Computed values

r2SCAN+rVV10 gives amorphous Ge18.7Ta12.5O68.8 (remark: a learned potential made the glass) an average Born effective charge of Ge of 3.63 e, an average Born effective charge of O of -2.04 e and an average Born effective charge of Ta of 5.65 e.
HSE06 predicts that amorphous Si–Y–O–N (35.3 at.% Si, 2.3 at.% Y, 39.3 at.% O and 23.1 at.% N) (remark: a learned potential made the glass) has a calculated Eg including tail states of 4.364 eV.